First-principles data

m-HfO2(-111) with surface hydroxyls present as bridging OH (2.3 nm⁻²) and terminal OH (2.3 nm⁻²), reaction O-H* + RuCp2 → O-Ru(C5H5)* + CpH (RuCp2 = bis(cyclopentadienyl)ruthenium), at a gas pressure of 10 Pa, in a 1.31 nm² simulation cell | transition-state theory on optB88-vdW//r²SCAN+rVV10 (remark: r2SCAN+rVV10 missed its lab check on sticking probabilities; the reference surface relaxed to a lower form) | Arrhenius activation energy of the reaction from the adsorbed state at 250 °C: 1.68 eV | log10 of the surface reaction rate constant relative to the adsorbed state, k in s⁻¹, T = 250 °C: -4.1 | log10 of the reverse rate constant in s⁻¹ at 250 °C: 9.4 | log10 of the reaction probability per impingement at T = 250 °C: -13.5
clean (110) facet of Mo, reaction C5H4N* + H2 → pyridine + H* at a full inhibitor layer of pyridine (bound by pyridine → C5H4N* + ½ H2; 4.6 per nm²), supercell area of 1.54 nm² | optB88-vdW//r²SCAN+rVV10 (remark: r2SCAN+rVV10 missed its lab check on layers' densities and losses) | adsorbed-product state energy with respect to the isolated reactants: 0.43 eV | overall reaction energy, separated reactants to separated products: 0.85 eV | energy required to desorb the gaseous product: 0.42 eV
disordered RuO2 layer on Ru(0001), with 3.8 OH per nm² (a model of ruthenium's native oxide), reaction AlMe2(OiPr) → C5H12AlO* + H* (by C-H scission; AlMe2(OiPr) = isopropoxodimethylaluminium), at a gas pressure of 10 Pa, in a 1.57 nm² simulation cell | transition-state theory on optB88-vdW//r²SCAN+rVV10 (remark: r2SCAN+rVV10 missed its lab check on sticking probabilities; a by-product's leaving isn't counted; a lower, reacted state exists; a structure isn't fully relaxed; its electronic state is in doubt; one patch of a glass that a learned potential made; other bonds change too; the adsorbed molecule has a nearly broken bond; the product can fall back, so it assumes a further step that takes 1 s; the reference surface relaxed to a lower form; with estimated vibrations) | log10 of the net turnover frequency in s⁻¹ at 150 °C, neglecting competing reactions: -11.1 | log10 of the net turnover frequency in s⁻¹ at 250 °C, neglecting competing reactions: -6.5 | log10 of the net turnover frequency in s⁻¹ at 350 °C, neglecting competing reactions: -4.2 | log10 of the net turnover frequency in s⁻¹ at 450 °C, neglecting competing reactions: -3.5
a-SiO2 (4.1 OH/nm²) bearing O-Co(CO)2* formed by O-H* + CpCo(CO)2 → O-Co(CO)2* + CpH, reaction Co(CO)2* + H2 → CoH(CO)2* + H* (with that H on an atom that held the fragment), supercell area of 1.45 nm² | HSE06-D3(BJ)//r²SCAN+rVV10 (remark: not checked against measurements; a higher saddle may lie on the way; a lower path may exist; one patch of a glass that a learned potential made; other bonds change too; the precursor's own reaction is doubtful; the slab has a lower form) | barrier height measured from the adsorbed state: 0.76 eV | transition-state level, with the zero of energy at the separated reactants: 0.71 eV